When In3AlN3As [Cm, monoclinic] (on the lattice of In3AlN3P) is calculated with r2SCAN meta-GGA, the mean nearest-neighbour distance is 2.057 Å and the mean distance between the arsenic site and the 4 closest atoms is 2.465 Å. We ran rVV10 on ordered TiS0.25Te1.75 [P3m1, trigonal] (on the lattice of Mo4STe7) and found that its mean nearest-neighbour distance is 2.725 Å and its mean distance between the titanium site and the 6 closest atoms is 2.742 Å. We ran r2SCAN meta-GGA on HfPtPdAu [I-4m2, tetragonal] (on the lattice of HfPtPdCu) and found that its mean nearest-neighbour distance is 2.776 Å and its mean distance between the gold site and the 12 closest atoms is 2.790 Å. We ran r2SCAN meta-GGA on Mg2CdBN3 [P63/mmc] (on the lattice of Mg2ZnBN3) and found that its mean nearest-neighbour distance is 1.739 Å and its mean distance between the cadmium site and the 3 closest atoms is 1.988 Å. When Pt3CuAl2 [P3m1, trigonal] (+3.6% biaxial strain in the (0001) plane, other dimensions held) is calculated with r2SCAN meta-GGA, the mean nearest-neighbour distance is 2.571 Å, the d_min(Cu–first shell) is 2.642 Å and the longest Cu–X distance (X = first-shell neighbor) is 2.935 Å. We ran r²SCAN+D3(BJ) on VCl2 [C2/m, monoclinic] (+1.5% shear strain between [010] and [001]) and found that its mean nearest-neighbour distance is 2.472 Å, its d_min(Cl–first shell) is 2.472 Å and its longest Cl–X distance (X = first-shell neighbor) is 2.479 Å. When SrCaCdTeO6 [Cm, monoclinic] (on the lattice of SrCaMgTeO6) is calculated with r2SCAN meta-GGA, the mean nearest-neighbour distance is 1.996 Å and the mean distance between the cadmium site and the 6 closest atoms is 2.169 Å. We ran r2SCAN meta-GGA on vacancy-ordered double perovskite Cs2TiBr6 (on the lattice of Cs2ZrBr6) and found that its mean nearest-neighbour distance is 2.831 Å and its mean distance between the titanium site and the 6 closest atoms is 2.528 Å.